At the MACE-MPA-0 (machine-learned potential) level, HgMgZnSe3 (mercury magnesium zinc selenide) (P1) shows an energy of mixing from HgZn2Se3 and HgMg2Se3 in the Imm2 structure of 5.307 meV/atom.